Q: What does HSE06 on r²SCAN geometries give for InGaZnO$_{4}$:Lu (R3m, 25% substitution on the In site, [Lu] = 3.1×10²¹ cm⁻³) (Ga/Zn layer-ordered crystal, periodic neutral dopants, pristine r2SCAN cell, no SOC) (remark: this method missed its lab check)?
A: The calculated change in E$_{g}$ with doping (host-like valence edge to host-like conduction edge) is 0.286 eV.

Q: What does PBE0-D3(BJ)//ωB97X-D3(BJ) give for ion-pair production in the gas phase (e + Te(SH)$_{2}$ → Te(SH)⁺ + SH⁻ + e) (remark: not checked against measurements; a ground state's spin is unsure)?
A: The thermodynamic threshold energy at 0 K is 8.52 eV.